Crystal	Symmetry	Functional	Remark	Energy of mixing from NbAl3 and MoAl3 in the I4/mmm structure [meV/atom]
orthorhombic Al9MoNb2	Fmmm, #69	PBEsol	doubtful: the cell and its end members may not have kept one structure	-3.665